Within r²SCAN, an O atom (bonded to 4 Zn; 3.15 Å from the defect) at an O vacancy (charge 0; the missing O was bonded to 1 Ga and 2 Zn; nearest metals Ga at 1.5 Å, Zn at 1.5 Å, Zn at 2.2 Å, Zn at 3.2 Å and Zn at 3.6 Å) in a-Ga-Zn-O (cation ratio Ga:Zn = 1:5) (remark: not checked against measurements; a learned potential made the glass; with the core hole its sign may differ) is found to have an initial-state O 1s binding-energy shift (relative to its element's mean in the defect-free film) of -0.22 eV and an initial-state O 1s binding-energy shift (relative to the same atom without the defect) of 0.02 eV.
Within rev-vdW-DF2, the reaction Al(N(CH3)2)2(Cp)* → Al(N(CH3)2)2* + (Cp)* on Al/Cu-terminated θ-CuAl2(101) (remark: the saddle has no imaginary mode on a rigid slab) is found to have a Al-C distance in the transition state (breaking bond) of 3.31 Å, a net Bader charge on the adsorbate in the transition state of -0.74 e and a zero-point correction to the forward barrier of -0.03 eV.
Au solute in zirconium disilicide (Cmcm, orthorhombic) (Δμi ≤ 0 and vacancy E_f ≥ 0 as the only bounds on the rich limits, no limits from other compounds) was studied in optB86b-vdW on r2SCAN geometries (remark: not checked against measurements), where its equilibrium activation energy of diffusion as an interstitial, from its most stable site (Zr-rich) equals 4.69 eV and its equilibrium activation energy of diffusion as an interstitial, from its most stable site (Si-rich) equals 3.69 eV.
Within rev-vdW-DF2, the elementary step CHC* → C2* + H* on RuSi(110) (CsCl structure, Ru/Si termination) precovered with 14.4 Si nm⁻² (simulation cell of 0.97 nm² in the surface plane) (remark: this method missed its lab check on clean surfaces' barriers; an adsorbed state may be short-lived; the barrier may be too high, as the path starts above the reactants' lowest state; the surface itself rearranges) is found to have an activation barrier from the adsorbed reactant of 2.01 eV.
Within HSE06, interstitial C near the interface of nitrided SiO2 on 4H-SiC(11-20) (2.3 Å into the 4H-SiC from interface 2, bonded to 1 C + 1 N + 1 Si at charge +2, bonded to 4 Si at charge -1) (remark: one site in one model; the defect moves or rebonds away from this site; this method missed its lab check) is found to have a transition level above valence band of 4H-SiC (+1/0) of 1.09 eV, a transition level below conduction band of 4H-SiC (+1/0) of 2.04 eV, a transition level above valence band of amorphous SiO2 (+1/0) of 3.69 eV and a transition level below conduction band of amorphous SiO2 (+1/0) of 3.78 eV.
Within harmonic transition-state theory on rev-vdW-DF2, the reaction Ru(acac)2(CO)2* → Ru(CH3C(O)CHC(CH2)O)(acac)(CO)2* + H* on Ru(10-15) precovered with 4.1 CH3 per nm² (1.69 nm² cell, acac: acetylacetonate) (remark: this method missed its lab check on clean surfaces' barriers; any barrier to entering the layer is left out; may be too fast, as any rise to the separated fragments isn't counted) is found to have a log10 of the reaction probability per collision from the gas (300 °C, if the layer doesn't block it) of 0.0.
the reaction (CH3)2NNH2* → CH3N(CH2)NH2* + H* on Mo(110) precovered with 2.3 acac per nm² (1.75 nm² cell, acac: acetylacetonate) was studied in rev-vdW-DF2 (remark: this method missed its lab check on clean surfaces' barriers; the layer has a lower arrangement that the search missed), where its activation barrier from the adsorbed reactant equals 0.48 eV.
Within r²SCAN, the Li-Zn pair (Li_i–Zn_Ga) in beta-gallia (C2/m, monoclinic) (0 charge state, on the gallium site with 6 oxygen neighbors between 1.94 and 2.07 Å) (remark: such values missed their lab check) is found to have an initial-state O 1s binding-energy shift from the perfect crystal (mean over 2 atoms 1.7 Å from the defect's centre) of -0.29 eV, an initial-state O 1s binding-energy shift from the perfect crystal (one atom 1.9 Å from the defect's centre) of -0.25 eV, an initial-state O 1s binding-energy shift from the perfect crystal (one atom 2.6 Å from the defect's centre) of -0.47 eV, an initial-state O 1s binding-energy shift from the perfect crystal (mean over 2 atoms 2.7 Å from the defect's centre) of -0.12 eV, an initial-state O 1s binding-energy shift from the perfect crystal (one atom 2.9 Å from the defect's centre) of 0.27 eV and an initial-state O 1s binding-energy shift from the perfect crystal (one atom 3.2 Å from the defect's centre) of 0.05 eV.
Within PBE0-D3(BJ)/SMD//B3LYP-D4, the SiH3-SiH3 silicon cluster model with its Si-Si bond oxidized by H2O2 in aqueous solution (no further explicit waters, etchant at 1 mol/L, one-step oxidation) (remark: this method missed its lab check; the change with temperature is unreliable; another saddle is lower in this method) is found to have a log10 of the Eyring rate per bond in s⁻¹ (80 °C, 1 mol/L of etchant) of -12.3.
Within PBE0-D3(BJ) on r2SCAN+rVV10 geometries, the reaction Zn-O + H2 → Zn-H + H-O of one molecule with one Zn-O bond in vitreous Zn2SiO4 (a single bond of length 3.36 Å selected for low TS energy, target Zn bound to 3 O, departing O bound to 1 Si plus 2 Zn at 65°, 113° and 139° from the bond) (remark: not checked against measurements; a learned potential made the glass; other bonds change too; the search is unsure in glasses with a metal; counted from a lower form of the glass) is found to have an energy of the molecule beside the bond before it reacts (relative to the free gas and the empty glass) of -0.29 eV.
Al(dmap)I2* → AlI2* + dmap* on the Al-terminated NiAl(100) surface (dmap: 1-dimethylamino-2-propoxide) was studied in optB88-vdW//rev-vdW-DF2 (remark: this method puts whole depositions too far uphill; an adsorbate has partly split), where its reaction energy (each species adsorbed separately) equals 0.09 eV.
wurtzite Ga0.67Sc0.33N(0001) sandwiched between short-circuited Re(0001) electrodes (single-domain film of 8 cation layers, zigzag-chain ordering of the minority cation, hcp Re coherently strained to the film) was studied in PBEsol with a finer k-mesh on r2SCAN+rVV10 geometries (remark: the same calculation in r2SCAN+rVV10 missed its lab check; an interface reacted; includes any change in the interface's bonding), where its change in the electron barrier on polarization switching (pointing away from the electrode minus toward it) equals -0.10 eV.
As-substituted CdTe (F-43m, 3.12% As occupancy on the Te site, 4.5×10²⁰ cm⁻³) (periodic dopant array, charge state q = 0, cell fixed to the undoped r2SCAN+rVV10 lattice, no SOC) was studied in TASK on r2SCAN geometries (remark: the same calculation in HSE06 missed its lab check), where its theoretical change in the band gap (undoped host with as many holes in jellium) equals 0.016 eV, its rise of the absorption edge (undoped host with as many holes in jellium) equals 0.257 eV, its optical effective mass (undoped host with as many holes in jellium) equals 0.622 m_e and its unscreened plasma energy (undoped host with as many holes in jellium) equals 1.00 eV.
Within r²SCAN, Na on W's site in amorphous W50Si20N30 (mean over sites) (remark: a learned potential made the glass) is found to have a Bader charge of Na of 0.79 e, a Bader volume of Na of 6.6 Å³, a magnetic moment of Na of 0 μB and a distance from Na to its nearest atom of 2.13 Å.
the gas-phase conversion of SiCl(CH3)3 to CH3Si(CH3)2PH2 via protonolysis by PH3 with release of HCl was studied in PBE0-D3(BJ)//ωB97X-D3(BJ) (remark: the same calculation in ωB97M-V missed its lab check on activation energies), where its transition-state enthalpy at 298 K (relative to the separated reactants, singlet path, step 1 of 2) equals 121.6 kJ/mol.
Within r2SCAN ΔSCF on r2SCAN+rVV10 geometries, a Br atom (bonded to Zn of the surface; accepting an H bond from S) of reacted HBr (split into Br (on Zn) and H (on S)) on bare zinc-blende ZnS(110) (coverage 0.82 per nm²) (remark: its lab check passed, but had no case like this; other products may be lower) is found to have a core-level Br 3d5/2 binding energy (from the vacuum level of the adsorbate-free surface, calibrated to one measured line) of 73.63 eV.